Q: What does r2SCAN give for the (210) surface of Y3AlC (Pm-3m) (ending in half a plane of YAl over Y2C)?
A: The work function is 2.99 eV.

Task: estimate the r2SCAN result for the (111) surface of cubic MnAl10 (#227) (top layer 3 Al, then 3 Al and 3 Al).
Answer: work function 4.34 eV

Task: estimate the r2SCAN result for the (100) surface of orthorhombic Ca2PdPtSn4 (#38) (top layer Sn, then CaPd).
Answer: work function 4.19 eV

Task: estimate the r2SCAN result for the (100) surface of cubic MgWRu2 (#225) (top layer 2 Ru, then MgW).
Answer: work function 4.01 eV